r2SCAN meta-GGA run on amorphous InGaZnO4 of low density (5.24 g/cm³), O atom (bonded to 3 In and 1 Ga; 2.62 Å from the defect) at an O vacancy holding one H (charge +1; as H on metal; the missing O was bonded to 2 In and 1 Ga; nearest metals Ga at 1.8 Å, In at 2.3 Å, In at 2.4 Å, Ga at 3.3 Å and In at 3.4 Å) (remark: not checked against measurements; a learned potential made the glass; without the cell's charged background, about 0.2 eV higher per unit of positive charge; with the core hole its sign may differ) finished: initial-state O 1s core-level shift (CLS) from the mean O binding energy in the defect-free film = 0.70 eV, initial-state O 1s core-level binding energy shift relative to the same atom in the defect-free structure = 0.58 eV
r2SCAN meta-GGA run on a-InGaZnO (In:Ga:Zn = 5:1:3), O atom (bonded to 1 Ga and 3 Zn; 3.28 Å from the defect) at an O vacancy (charge 0; the missing O was bonded to 1 Ga and 2 Zn; nearest metals Ga at 1.6 Å, Zn at 1.7 Å, Zn at 1.8 Å, In at 3.0 Å and Ga at 3.4 Å) (remark: not checked against measurements; a learned potential made the glass; with the core hole its sign may differ) finished: initial-state O 1s core-level shift (CLS) from the mean O binding energy in the defect-free film = 0.49 eV, initial-state O 1s core-level binding energy shift relative to the same atom in the defect-free structure = -0.08 eV